DFT results

rev-vdW-DF2 predicts that the Hf_Ca defect (11-fold site) in CuCa2Ge2 (#12) (1-in-12 replacement) (remark: doubtful: it includes the strain energy of another functional's geometry) has an energy of substitution of 0.67 eV.
rVV10 predicts that the As_Te defect (site 2 of 3) in ordered HfS0.5Te1.5 (#6) (1-in-12 replacement) has an energy of substitution of 0.85 eV.
TM gives Sb substituting for Se (site 1 of 2) in Cd2HgSeTe2 (P3m1) (1 in 6) (remark: doubtful: it includes the strain energy of another functional's geometry) an energy of substitution of 1.97 eV.
SOGGA gives Cl substituting for Se (site 1 of 3) in Hg2Zn6S5Se3 (R3m) (1 in 9) (remark: doubtful: it includes the strain energy of another functional's geometry) an energy of substitution of 0.90 eV.
DFT (r2SCAN) predicts that the Sn_As defect in Ni2Sr2As2N (#12) (1-in-8 replacement) has an energy of substitution of 0.93 eV.
DFT-PBEsol predicts that the B_N defect in BiInTi4N2 (#187) (1-in-8 replacement) has an energy of substitution of 2.32 eV.
DFT (r2SCAN) gives Hf substituting for Nb (site 1 of 3) in Nb3WSi2C6 (P3m1) (1 in 9) an energy of substitution of -0.65 eV.
DFT-PBEsol predicts that the Au_Zn defect (9-fold site) in Zn5PtY2 (#11) (1-in-20 replacement) has an energy of substitution of -0.38 eV.
PET-MAD-S 1.6 (machine-learned potential) gives Mg substituting for In (site 1 of 3) in IrIn6 (P4/mmm) (1 in 24) an energy of substitution of -0.36 eV.
DFT (r2SCAN) gives Ca substituting for Zn in rock-salt ZnO (Fm-3m) (1 in 27) an energy of substitution of -3.00 eV.
DFT (r2SCAN) gives Sc substituting for Zn in wurtzite ZnSe (P63mc) (1 in 24) (remark: doubtful) an energy of substitution of -0.55 eV.
DFT-PBEsol gives the Ga_V defect in t-VLaO4 (1-in-6 replacement) an energy of substitution of 7.70 eV.